| Crystal | System | Method | Remark | Result |
|---|---|---|---|---|
| c-In2O3 | Re substitutional on In, on the In site with 6 O neighbours at a mean 2.19 Å, net spin 1 μB at charge +3 and 2 μB at charge +2 | HISS | such barriers missed their lab check, and real ones can be far lower | classical electron capture barrier at charge +3 from the configuration coordinate diagram 0.06 eV; nonradiative electron capture barrier in the Marcus approximation, charge state +3 before capture 0.07 eV |
| hafnium silicate model compound Si(OH)3-OHf(OH)3 undergoing H3PO4-facilitated Si–O hydrolysis in water | 3 further explicit waters, etchant at 1 mol/L, an alternative to the lowest path found, associative path | ωB97M-V/C-PCM//B3LYP-D4 | this method missed its lab check; the metal has fewer neighbors than in many solids, so may react far more easily than its film; the metal may hold too few waters; forms with a further bridge, which can be much lower, were left out | activation free energy at 25 °C (largest rise from the reactants or any earlier minimum) 91.3 kJ/mol |
| Ge dangling-bond defect of the Ge_2O≡Ge type near the interface of HfO2 on Ge(001) | 0.4 Å into the Ge from interface 2, the lower (001) face of Ge against HfO2, total charge 0, reaction: among the atoms of Ge-H + HF, a step that breaks Ge-H, O-Hf, Hf-O, O-H and Hf-F and forms Ge-F, Hf-O and H-H | r²SCAN+rVV10 | one path at one site in one model; a more direct path may be much lower; an end point may not be fully relaxed; may include a change elsewhere in the stack; more than one step, with one saddle converged; the path dips below its start; not checked against measurements | forward reaction barrier 1.35 eV |
| (100)-oriented TiN with 16.8 × 10¹⁴ hydrogen atoms/cm² added to its bare surface | recoil ejection of NH3 from the surface, kick along the outward normal to the group NH3 as a whole, which has 1 N-Ti bond to the surface and whose N lies 0.49 Å below the highest atom, 0.71 nm² cell at 0 K, one trajectory after a recoil of 1.636 eV | r²SCAN molecular dynamics | may be off, as the trajectory didn't conserve energy well | potential energy change ΔV at 13.3 fs along the trajectory 0.49 eV; potential energy change ΔV at 28.3 fs along the trajectory 0.97 eV; potential energy change ΔV at 49.3 fs along the trajectory 1.27 eV; potential energy change ΔV at 76.3 fs along the trajectory 1.35 eV; potential energy change ΔV at 106.3 fs along the trajectory 1.41 eV |